Simulation summary

* Cd8S7Se in P3m1, +1.5% uniaxial strain along [1-100]: PBEsol+D3(BJ) strain energy per atom 0.780 meV per atom, uniaxial stress σ (positive in tension) 0.689 GPa
* RuIrCo$_{2}$ in No. 123: PET-OMat-S (machine-learned potential) mean atomic volume 12 Å3/atom
* CuTe$_{2}$I, isolated sheet: HSE06 conduction band minimum below the vacuum level 4.0 eV
* HfRuN$_{2}$ in No. 187: r²SCAN calculated energy band gap 0.0 eV